Computed values

When the band of the rock of CH3 bonded to Ga (the higher in wavenumber of 2 such; 2 modes per cell) at the reacting site after the step Hf-O-H* + GaMe3 → Hf-O-GaMe2* + CH4 (earlier: HfCl4 binds at O-H and loses Cl as HCl, then H2O replaces the grafted group's Cl with OH, releasing HCl (three times)) on α-cristobalite SiO2(101) with 4.9 single silanols per nm² (1.6 nm² cell) is calculated with DFT (PBEsol) (remark: such values missed their lab check in r2SCAN+rVV10; the product may have lower forms), the intensity-weighted mean harmonic frequency is 738 1/cm. We ran PBEsol ΔSCF on r²SCAN+rVV10 geometries on an I atom (bonded to Hf of the surface; accepting 2 H bonds from O) of reacted SiI4 (split into I3Si (on Hf and O) and I (on Hf)) on hydroxylated m-HfO₂(-111) slab with 2.3 singly coordinated and 2.3 bridge-bonded OH groups per nm² of surface (adsorption density 0.76 nm⁻²) (remark: its lab check passed, but had no case like this; other products may be lower) and found that its I 3d5/2 BE (vs. E_vac of the adsorbate-free surface, one-point calibration to experiment) is 623.71 eV. We ran hybrid DFT (HSE06) on the Ge_{Zr}-Sc_{Zr} associate in monoclinic zirconia (charge 0, spin 1/2, about C1 symmetry, nucleus: Ge with 6 O at 1.86 to 2.02 Å, part of the defect, 1.86 Å from the atom with the most spin) (remark: a lower, rearranged state exists; the isotropic part lacks core polarization) and found that its ⁷³Ge hyperfine principal value A_1 (ordered by increasing magnitude) is 7.46 MHz, its intermediate-magnitude principal value of the ⁷³Ge hyperfine tensor is 7.57 MHz and its principal ⁷³Ge HFCC of greatest magnitude is 8.22 MHz. We ran HSE06 on r²SCAN geometries on an O atom (bonded to 3 In and 1 Ga; 3.26 Å from the defect) at an O vacancy with one H 2.2 Å away (charge -1; as H on metal; the missing O was bonded to 2 In and 1 Zn; the metals nearest to the vacant site are In at 1.6 Å, Zn at 1.7 Å, In at 2.4 Å, Ga at 3.3 Å and In at 3.5 Å) in amorphous mixed oxide of indium, gallium and zinc in the atomic proportions 3:1:1 (remark: such values missed their lab check; a learned potential made the glass; it may ionize in a larger cell; metals trap two of the electrons, and in HSE06 such forms are almost never as stable as charge +1) and found that its NQCC C_Q for ¹⁷O is -2.08 MHz. We ran HSE06 on r²SCAN geometries on an In atom (bonded to 6 O; 3.92 Å from the defect) at an O vacancy with one H 2.8 Å away (charge -1; as H on metal; the missing O was bonded to 3 In; the metals nearest to the vacant site are In at 1.5 Å, In at 1.9 Å, In at 2.3 Å, In at 2.8 Å and In at 3.4 Å) in amorphous indium zinc oxide with an atomic In:Zn ratio of 5:1 (remark: such values missed their lab check, which had only other elements; a learned potential made the glass; metals trap two of the electrons, and in HSE06 such forms are almost never as stable as charge +1) and found that its ¹¹⁵In quadrupole coupling C_Q (eQV_zz/h) is 175 MHz. We ran HSE06 on r²SCAN geometries on interstitial C at the C core of the basal 90° Shockley partial in SiC (space group P63mc) (4H polytype, Burgers vector 1/3⟨1-100⟩, line along ⟨11-20⟩, glide plane (0001), core structure: glide set, with the single-period reconstruction, one defect per 12.3 Å of line) (remark: not checked against measurements) and found that its (+1/0) transition level above the bulk valence band maximum for the defect in bulk material is 1.52 eV, its (0/-1) transition level above the bulk valence band maximum for the defect in bulk material is 2.58 eV and its (-1/-2) transition level above the bulk valence band maximum for the defect in bulk material is 2.69 eV. We ran HSE06 on r²SCAN geometries on an O atom (bonded to 3 Ga; 2.79 Å from the defect) at an O vacancy (charge +2; the missing O was bonded to 3 Ga; nearest metals Ga at 1.8 Å, Ga at 2.5 Å, Ga at 2.5 Å, Ga at 2.5 Å and Ga at 3.1 Å) in a-Ga₂O₃ (remark: such values missed their lab check; a learned potential made the glass; includes a lasting rearrangement of the glass) and found that its NQCC C_Q for ¹⁷O is 5.66 MHz. We ran rev-vdW-DF2 on the reaction Rh(CH2CHCHCH2)(Cp)* → Rh(CH2CHCHCH2)* + (Cp)* on Rh(100) (remark: this method puts whole depositions too far uphill; an adsorbate's ring lies on the surface, and has nearly left its metal) and found that its reaction energy with each species adsorbed separately is -0.76 eV. We ran r²SCAN molecular dynamics on one impact of a neutral 25 eV Kr atom on bare Si(100) p(2x2) slab with tilted dimers (normal incidence, impact parameters 1.79 Å to top-layer Si and 0.84 Å to Si at depth 1.4 Å, slab at 0 K, depth measured from the topmost host atom, positive inward) (remark: one trajectory, not a mean) and found that its projectile nearest-neighbour distance after 1.3 fs is 3.89 Å, its projectile nearest-neighbour distance after 9.8 fs is 3.33 Å, its projectile nearest-neighbour distance after 18.5 fs is 2.82 Å, its projectile nearest-neighbour distance after 27.2 fs is 2.42 Å, its projectile nearest-neighbour distance after 36.3 fs is 2.22 Å and its projectile nearest-neighbour distance after 46.3 fs is 2.07 Å. We ran DFT (PBEsol) on the band of the scissor of NH2 bonded to Si (4 modes per cell) at the reacting site before the step N-H* + Hf(NMe2)4 → N-Hf(NMe2)3* + HNMe2 on β-Si3N4(10-10) with 4.5 NH2 and 4.5 NH per nm² (1.3 nm² cell) (remark: not checked against measurements; rough, from few k-points) and found that its infrared intensity per cell, sum of the two in-plane polarizations is 27 km/mol. We ran DFT (r2SCAN) on an ordinary As-As bond with an additional sulfur atom close to the interface between an Al₂O₃ overlayer and As-terminated In₀.₅Ga₀.₅As(001) (in the In₀.₅Ga₀.₅As, 1.2 Å away from interface 1 with Al₂O₃, top (001) face, arsenic termination) (remark: one site in one model; one charge is only metastable; the same calculation in HSE06 missed its lab check) and found that its -1/-2 trap level above the In₀.₅Ga₀.₅As valence band edge is 0.48 eV. When the band of the antisymmetric C-H stretch of CH3 bonded to N (the 2nd highest in wavenumber of 3 such; 12 modes per cell) at the reacting site after the step Hf(NMe2)4 → Hf(NMe2)3* + NMe2* on bare GaN(10-10) (1.0 nm² cell) is calculated with DFT (PBEsol) (remark: not checked against measurements; the product may have lower forms; rough, from few k-points), the infrared intensity per cell, sum of the two in-plane polarizations is 320 km/mol.